When SrCaZr<sub>2</sub>N<sub>2</sub>S<sub>2</sub>F<sub>2</sub> (Pmm2, no. 25) is calculated with AFQMC on cohesion (against r2SCAN), the AFQMC correction to E<sub>coh</sub> is 0.06 eV per atom.
When B<sub>2</sub>CO (Pmn2<sub>1</sub>, no. 31) is calculated with AFQMC on cohesion (against r2SCAN), the AFQMC correction to E<sub>coh</sub> is -0.10 eV per atom.
When B1 silver monobromide is calculated with AFQMC on cohesion (against r2SCAN+rVV10), the AFQMC correction to E<sub>coh</sub> is -0.12 eV per atom.
When BeWN<sub>2</sub> (P6<sub>3</sub>mc, no. 186) is calculated with AFQMC on cohesion (against r2SCAN), the AFQMC correction to E<sub>coh</sub> is 0.16 eV per atom.